Computed values

* Bi3O4Br [P4/mmm], neutral bromine vacancy defect, 32-atom host supercell, chemical potentials taken from the elemental phases: DFT-PBEsol E_f 2.8 eV
* V7Al [Cmmm], neutral vanadium vacancy defect (next to 2 Al and 6 V), in the aluminum-rich limit, using a cell of 32 atoms: DFT-HSE06 (remark: doubtful: it includes the strain energy of another functional's geometry) E_f 3.0 eV
* Ca4Al2N [I41/amd]: OFR2 (remark: doubtful: it includes the strain energy of another functional's geometry) E_form -0.6 eV/atom
* ordered Al1.5Ga2.5C3 [Pm]: PET-OMat-S (machine-learned potential) E_form 0.3 eV/atom